Calculated properties

With HSE06, we obtain for a Ge dangling bond (backed by three O) with Al in place of the Ge near the interface of GeO2 on Ge(001) (distance from interface 2 into the amorphous GeO2: 3.6 Å) (remark: one site in one model; a nearby site is lower; a lower state of another sort isn't counted; includes a wider rearrangement of the stack; a hybrid's energy for a metal is a doubtful reference; not checked against measurements) a passivation reaction energy (negative if exothermic) exchanging atoms with fcc Al and Ge (Fermi level at mid-gap of Ge) of -4.27 eV.